Computed values

| Crystal | Symmetry | System | Functional | Remark | Result | experiment |
|---|---|---|---|---|---|---|
| Cu$_4$KSe$_3$ | P4/mmm | - | r²SCAN | - | lattice constant a 3.970 Å; lattice constant c 9.850 Å | a = 4.019, c = 9.72 Å |
| clean Ru(0001) surface | - | bis(cyclopentadienyl)dimethylhafnium adsorbed on a full inhibitor layer of pyridine (bound by pyridine → pyridine*; 2.5 per nm²), less one molecule per cell,, supercell area of 1.57 nm² | transition-state theory on optB88-vdW//r2SCAN+rVV10 | not checked against measurements; with estimated vibrations | Arrhenius activation energy of molecular desorption (250 °C) 1.49 eV; log10 of the rate constant of molecular desorption in s⁻¹ (150 °C) 2.6; log10 of the rate constant of molecular desorption in s⁻¹ (250 °C) 6.0; log10 of the rate constant of molecular desorption in s⁻¹ (350 °C) 8.3 | - |
| PH$_3$ adsorbate on a clean CoSi$_2$(111) substrate ending in a Si/Co/Si trilayer | - | non-dissociative adsorption, θ = 0.91 nm⁻² | r2SCAN+rVV10 | not checked against measurements | adsorption energy (negative if bound) -1.75 eV | - |
| gas-phase reaction Bi(NMe2) → Bi + NMe2 | - | - | a collision-limit estimate on ωB97M-V//PBE0-D3(BJ) | not checked against measurements; a ground state's spin is unsure | log10 of an upper bound on the high-pressure rate constant in s⁻¹ (200 °C) 0.2; log10 of an upper bound on the high-pressure rate constant in s⁻¹ (300 °C) 2.9; log10 of an upper bound on the high-pressure rate constant in s⁻¹ (400 °C) 4.8 | - |